First-principles data

Crystal  Symmetry  Functional  V/N [Å³/atom]
La₂Mn₂In  P4/mbm, tetragonal  DFT (PBE)  25
Nb₂Mo  P-3m1, trigonal  DFT (PBEsol)  17